First-principles data

TiMo₂AlC₂ MAX phase by PET-MAD-S 1.6 (machine-learned potential) -> enthalpy of formation -0.52 eV/atom
Sc₂AsPS₈ in P1, No. 1 by HSE06+D3(BJ) -> enthalpy of formation -1.11 eV/atom